Hf₂BN (Cmcm, orthorhombic); MVS; density of states within about 0.4 eV of the Fermi level: 0.281 states/eV per atom